Formula & Space group & Case & Method & Result \\
\hline
TiTa2NbS8 & P2/m & +3.6% shear strain between [100] and [001] & r2SCAN+D3(BJ) & N(E) within ~0.4 eV of E$_F$ 0.471 states/eV per atom; strain energy E$_s$ 1.392 meV atom⁻¹; shearing stress 0.640 GPa \\
W$_2$S$_3$ & No. 11 & - & r2SCAN & shortest W–X distance (X in the first shell) 2.340 Å; largest W–ligand distance in the first coordination shell 2.815 Å \\
C$_4$H$_6$I$_2$N$_2$Zn & No. 63 & - & HSE06+D3 & largest N–ligand distance in the first coordination shell 1.148 Å \\
InAlO$_3$ & No. 161 & - & r2SCAN & formation energy from the elements -2.52 eV per atom \\
NaCuMnSe$_2$ & No. 8 & ε$_{biax}$ = +1.6% in the (001) plane, all other strains zero & r2SCAN & magnetic moment 0.00 μB/atom \\
Sc$_4$ZrAg$_5$ & No. 123 & - & vdW-DF3-opt1 & cell volume per atom 19.4 Å^3/atom \\
HfGa2-type TiAl$_2$ & - & at a pressure of 15 GPa & r2SCAN & N(E) within ~0.4 eV of E$_F$ 0.373 states/eV per atom \\
Al$_5$InP$_2$As$_4$ & No. 156 & - & r2SCAN & a-axis lattice constant 4.010 Å; lattice parameter c 19.72 Å; mass per unit volume 3.696 g/cm^3; average nearest-neighbor distance 2.439 Å \\